Crystal  Symmetry  Theory  Remark  Mixing energy relative to CuInS2 and CuBS2 in the I-42d structure [meV/atom]
Cu2InBS4  I-4  HSE06 hybrid DFT  doubtful: it includes the strain energy of another functional's geometry  23.01